First-principles data

According to PBEsol on rescaled r2SCAN geometries, cleavage fracture on a (0001) plane decorated with W_Ru substitutional defects in Ru in P6₃/mmc, hexagonal (3.95 W per nm² or 1 per 4 primitive cells of the plane, neutral cell, cut between atomic planes 2.13 Å apart) (remark: not checked against measurements) has a relaxed work of separation (both faces together) of 6.21 J/m².